Computed values

crystal & space group & method & bulk modulus [GPa] \\
\hline
Mn$_{2}$BeB$_{2}$ & Cmmm & r2SCAN meta-GGA & 156 \\